MACE-MPA-0 (machine-learned potential) gives Al3 Fe1 Pt4 [P3m1, No. 156] a K0 of 168 GPa.